Simulation summary

Q: What does r²SCAN give for Sc4ZrN4 (scandium zirconium nitride) (No. 166)?
A: The mass per unit volume is 4.62 g/cm³, the signed distance to the hull of all other phases (positive above) is 47 meV/atom, the cohesive energy of the solid is 6.45 eV/atom and the D(EF) is 0.38 per eV per atom.

Task: estimate the r²SCAN result for Cu2ZnSiTe2S2 (No. 42).
Answer: mass per unit volume 5.09 g/cm³ and cohesive energy of the solid 3.43 eV/atom